Compound, Symmetry, System, Method, Remark, Result, lab value
AgBiTi2O6, "R3, No. 146", -, r2SCAN, -, magnetic moment 0.00 μB/atom, -
PbTiO3, "R3m, No. 160", -, r2SCAN+rVV10, without LO-TO splitting, highest zone-center phonon 581 cm-1, "PbTiO3 (tetragonal, P4mm): highest zone-centre phonon 794 cm⁻¹ (single crystal, A1(LO3) mode, Raman)"
LiSr2GeN2, P21/m, -, r2SCAN+rVV10, -, density 4.32 g/cm³; energy above competing phases 24 meV/atom; cohesive energy 3.95 eV/atom; states at Fermi level 0.08 per eV per atom, -
Sr2CuZnSi2, P-6m2, -, r2SCAN, -, magnetic moment 0.00 μB/atom, -
YbCuGe, P63/mmc, -, BEEF-vdW, -, magnetic moment 0.00 μB/atom, -
LuHSe, P-6m2, carriers: holes, "PBEsol, with HSE06's band energies", -, "hole mobility from full matrix elements, along the best axis 390 cm²/(V s); hole mobility in the basal plane, where the crystal is tetragonal, trigonal or hexagonal 390 cm²/(V s); hole mobility along c, where the crystal is tetragonal, trigonal or hexagonal 110 cm²/(V s); weighted hole mobility, the mobility times the density-of-states mass to the power 3/2 51 cm²/(V s); momentum relaxation time of holes 40 fs; size of the Seebeck coefficient with 10¹⁸ holes per cm³, by that model 320 μV/K", -
TiNiBe2, "Fm-3m, No. 225", -, "a learned potential, which relaxed it where DFT didn't", -, "volume, as a learned potential alone relaxes it 10.41 Å³ per atom; formation energy, as a learned potential alone relaxes it -0.251 eV per atom; energy above rivals, as a learned potential alone relaxes it 91 meV per atom", -
La4Si2PSe2, "P-3m1, No. 164", -, PBEsol, -, density 5.88 g/cm³; states at Fermi level 0.45 per eV per atom, -
CrRh2Zn, "Fm-3m, No. 225", -, PBE, -, volume 13.6 Å³/atom, -
ScAlCO, "R-3m, No. 166", -, PBEsol, -, static dielectric constant 23.8, -
Mg2Ni2B3C2, "I4/mmm, No. 139", -, PBE, -, magnetic moment 0.00 μB/atom, -
Zr3Ni16Ru4P6, R3m, -, r2SCAN, -, magnetic moment 0.00 μB/atom, -
CsCu2Si, R-3m, -, r2SCAN, -, density 4.92 g/cm³; energy above competing phases 37 meV/atom; cohesive energy 3.34 eV/atom; states at Fermi level 0.39 per eV per atom, -
ScHCl, R-3m, -, r2SCAN, -, plasmonic quality −ε1/ε2 at 633 nm 0.00; reflectance at 633 nm 34 %; contrast of the reflectance between polarisations at 633 nm 10 points, -
ZrV2H3, Cc, -, r2SCAN, -, formation energy -0.36 eV/atom, -
BaMg2Ag2, "I4/mmm, No. 139", -, "phonons alone in r2SCAN, at 300 K", -, mean free path of electrons at 300 K in r2SCAN 11.9 nm, -